First-principles data

V_O near the Al₂O₃/4H-SiC(0001) interface (3.4 Å from the Si-face 4H-SiC (0001) interface (interface 1) into the amorphous Al₂O₃, bonded to 3 Al) was studied in TASK (remark: one site in one model; includes a wider rearrangement of the stack; not converged with the cell's size; a lower structure may be missing; the same calculation in HSE06 missed its lab check), where its transition level above valence band of 4H-SiC (+2/0) equals 1.99 eV.